Simulation summary

When Al3BN4 (space group P1) (no spin) is calculated with DFT (r2SCAN), the theoretical density is 3.16 g/cc and the E_coh is 5.88 eV/atom.
When NaLa2RuO6 (space group P21/c) is calculated with DFT (r2SCAN), the theoretical density is 6.20 g/cc, the E_compound − E_competing phases is -39 meV per atom and the E_coh is 5.87 eV/atom.
When Cu4CdGe2S7 (space group Cc) is calculated with DFT (r2SCAN), the theoretical density is 4.56 g/cc, the E_compound − E_competing phases is 16 meV per atom and the E_coh is 3.68 eV/atom.
When CoHg8As7P8 (space group P1) is calculated with DFT (r2SCAN), the theoretical density is 6.94 g/cc, the E_compound − E_competing phases is 172 meV per atom and the E_coh is 2.23 eV/atom.